β-Ga2O3 in C2/m, Fe on Ga's site next to Zr on Ga's site, in its lowest form at each charge; hybrid DFT (HSE06) (remark: the supercell may bias an open shell's anisotropy; not checked against measurements); formation energy sensitivity to equibiaxial tensile strain in the (001) plane for the defect with charge 0, ∂E_form/∂ε -185 meV/%; formation energy change per unit tensile strain under [100] uniaxial stress, defect charge 0 -45 meV/%
HfZrO4 (HZO) in Pc, No. 7, H interstitial next to a substitutional Sc impurity at the Hf site, polar orthorhombic phase, Hf and Zr in alternate (001) planes, charge +1, spin 1/2, about C1 symmetry, nucleus: Zr with 7 O at 2.02 to 2.28 Å, 2.28 Å from the atom with the most spin; r2SCAN on HSE06 geometries (remark: the isotropic part is numerically unsure by about 3 MHz; the isotropic part lacks core polarization; in a test radical the isotropic part was over 25% off the all-electron value); ⁹¹Zr isotropic hyperfine coupling constant 6.78 MHz
thermal ALD of CuAl2 on Al/Cu-terminated θ-CuAl2(101) from Cu(P(CH3)3)Cp, then Al(CH3)3, doses: 10 Pa for 2 s then 100 Pa for 10 s, with 5 s purges; a mean-field microkinetic model on rev-vdW-DF2 (worse than guessing on published processes) (remark: this model missed its lab check; the precursor already loosens a ligand as it lands; the model has no sink for the precursor's carbon, so any that stays limits growth; saturation is unsure, as dense layers rebuild the surface; self-limited growth, off the film's composition, with solid C favoured; the amount may depend on the film's assumed reach); net GPC (Al, 200 °C) 3.8 atoms/nm²; net GPC (Cu, 200 °C) 10 atoms/nm²
zinc-blende InP in F-43m, P on In's site next to P on In's site, charge -2; DFT (r2SCAN); Bader atomic charge at a single P site (distance to defect centre: 1.5 Å) -0.12 e; Bader atomic charge at a single P site (distance to defect centre: 1.7 Å) -0.41 e; Bader atomic charge at a single P site (distance to defect centre: 1.8 Å) -0.08 e; mean QTAIM charge q(P) of 2 atoms 2.7 Å from the centre of the defect -0.58 e; Bader atomic charge at a single P site (distance to defect centre: 3.5 Å) -0.59 e; Bader atomic charge at a single In site (distance to defect centre: 3.7 Å) 0.82 e
Si3H8 adsorbed on Si-terminated CoSi2(111) precovered with 3.4 (EtCp) per nm², 1.49 nm² cell; r2SCAN+rVV10//rev-vdW-DF2 (remark: the same calculation in rev-vdW-DF2 missed its lab check on clean surfaces; the layer has a lower arrangement that the search missed); ΔE_ads (negative for stable adsorption) -0.44 eV
HfSiO4 (hafnium orthosilicate) in I41/amd, No. 141, substitutional Ti impurity at the Hf site next to a substitutional Al impurity at the Si site, charge +1, spin 1, about C1 symmetry, nucleus: O with 1 Si at 1.62 Å and 2 Hf at 2.11 to 2.35 Å, 2.71 Å from the atom with the most spin; DD-PBE0 on HSE06 geometries; isotropic ¹⁷O HFCC -3.61 MHz; ¹⁷O anisotropic hfi parameter (A∥ − a)/2 -3.95 MHz; CQ(¹⁷O) 3.12 MHz; atomic spin population (Voronoi partitioning) 0.041 electrons
a free-standing (101) film of 6 cation layers cut from tetragonal (P42/nmc) Hf0.5Zr0.5O2, indexed on a 3.6 × 3.6 × 5.2 Å cell, Hf and Zr in alternate planes, with 2 H2O taken up on each face, doped with 2 Gd for Hf and 1 O vacancy per 45 Å² cell, dopants in the outermost cation layer at the face with the higher vacuum level before doping; r2SCAN+rVV10 (remark: not checked against measurements; sensitive to the arrangement of H); mean change on doping in the bond vectors of cation layer 1, counted from the face with the higher vacuum level before doping 0.45 Å; mean change on doping in the bond vectors of cation layer 2, counted from the face with the higher vacuum level before doping 0.19 Å; mean change on doping in the bond vectors of cation layer 3, counted from the face with the higher vacuum level before doping 0.07 Å; mean change on doping in the bond vectors of cation layer 4, counted from the face with the higher vacuum level before doping 0.02 Å; mean change on doping in the bond vectors of cation layer 5, counted from the face with the higher vacuum level before doping 0.00 Å; mean change on doping in the bond vectors of cation layer 6, counted from the face with the higher vacuum level before doping 0.00 Å
amorphous gallium-zinc oxide (2:1 Ga:Zn), Zn atom (bonded to 4 O; 3.54 Å from the defect) at an O vacancy (charge 0; the missing O was bonded to 2 Ga and 1 Zn; nearest metals Ga at 1.6 Å, Zn at 1.8 Å, Ga at 2.3 Å, Ga at 2.5 Å and Zn at 3.4 Å); DFT (r2SCAN) (remark: not checked against measurements; a learned potential made the glass; with the core hole its sign may differ); initial-state zinc 1s core-electron binding energy minus its mean value in the film without defects 0.00 eV; initial-state Zn 1s core-level binding energy shift relative to the same atom in the defect-free structure 0.04 eV
oxygen vacancy near the interface of germanium (001) with Al2O3, 6.0 Å into the amorphous Al2O3 from interface 1, the upper (001) face of Ge against Al2O3, total charge +1, reaction: H in the O vacancy → the vacancy + H on a nearby anion; DFT (r2SCAN) (remark: one path at one site in one model; not checked against measurements); energy of reaction (final minus initial state) 2.17 eV
a-InGaZnO (In:Ga:Zn = 2:1:2), Zn atom (bonded to 4 O; 2.76 Å from the defect) at interstitial H (charge +1; as a hydroxyl; nearest metals Ga at 2.5 Å, Ga at 2.5 Å, Zn at 2.6 Å, In at 2.7 Å and In at 2.7 Å); DFT (r2SCAN) (remark: such values missed their lab check; a learned potential made the glass; includes a lasting rearrangement of the glass); ⁶⁷Zn NMR quadrupolar coupling parameter C_Q 13.8 MHz; η (EFG) 0.81
interstitial H near SiO2-covered polar faces of Al0.25Ga0.75N, 3.4 Å into the Al0.25Ga0.75N from interface 1, the metal face, (0001), of Al0.25Ga0.75N against SiO2, bonded to 1 N at charge +1, bonded to 2 Al + 1 Ga at charge -1; hybrid DFT (HSE06) (remark: one site in one model; its depth differs with its charge; this method missed its lab check); (+1/-1) charge transition level above the VBM of Al0.25Ga0.75N 2.80 eV; CTL (+1/-1) depth below the Al0.25Ga0.75N CBM 0.92 eV; (+1/-1) charge transition level above the VBM of amorphous SiO2 3.73 eV; E_CBM(a-SiO2) − ε(+1/-1) 3.74 eV
inverse spinel zinc orthostannate in P4122, No. 91, substitutional Zr impurity at the Sn site; r2SCAN with HSE06 band edges; only stable charge state q 0.00 e
F-terminated Si(100)-(2×1) (one F per dimer atom), one impact of a neutral 35 eV Ar atom, incident along the normal, aimed at a point 0.1 Å from the highest atom, which is F, on a line that passes 0.11 Å from F 1.5 Å above the top and 0.60 Å from Si at the top, slab at 0 K, depths below the host's highest atom, negative above it; r2SCAN molecular dynamics (remark: one trajectory, not a mean); kinetic energy of the projectile at t = 1 fs 35.01 eV; kinetic energy of the projectile at t = 6 fs 34.86 eV; kinetic energy of the projectile at t = 11 fs 32.82 eV; kinetic energy of the projectile at t = 16.6 fs 19.67 eV; kinetic energy of the projectile at t = 19.4 fs 10.48 eV; kinetic energy of the projectile at t = 32.2 fs 0.75 eV
adsorbed SiHCl3 on CoSi(100) (mixed Co/Si termination, Cl precoverage 8.5 nm⁻²), 1.17 nm² cell; r2SCAN+rVV10//rev-vdW-DF2 (remark: the same calculation in rev-vdW-DF2 missed its lab check on clean surfaces; the surface itself rearranges; a pose with a barely broken bond is lower; an adsorbed state may be short-lived; it may split as it lands; the slab's lower magnetic state isn't used; it binds differently on the clean surface); shift in adsorption energy vs. the clean surface (positive if weaker) 0.89 eV
amorphous In-Ga-Zn oxide (In:Ga:Zn = 4:1:1), O atom (bonded to 1 In, 1 Ga and 1 Zn; to 2 In, 1 Ga and 1 Zn without the defect; 2.66 Å from the defect) at an O vacancy holding one H (charge -1; as H on metal; the missing O was bonded to 3 In; nearest metals In at 1.4 Å, In at 2.2 Å, In at 2.6 Å, In at 3.6 Å and Ga at 3.8 Å); DFT (r2SCAN) (remark: such values missed their lab check; a learned potential made the glass; metals trap two of the electrons, and in HSE06 such forms are almost never as stable as charge +1; includes a lasting rearrangement of the glass); NQCC C_Q for ¹⁷O 5.04 MHz; η (EFG) 0.25
hydroxylated α-Al2O3(0001), with 15.3 bridging OH per nm², gain peak (mostly the bend of OH bonded to three Al) in the infrared difference spectrum (after less before, reacting groups only, field normal to the surface, 20 cm-1 line width) of the step O-SiMe3* + Al2Me6 → O-Al2Me5* + SiMe4 (earlier: SiMe3(NMe2) binds at O-H and loses NMe2 as HNMe2), 1.4 nm² cell; r2SCAN+rVV10 (remark: not checked against measurements; the product may have lower forms); IR intensity gained per cell (single-line equivalent at equal height) 25 km/mol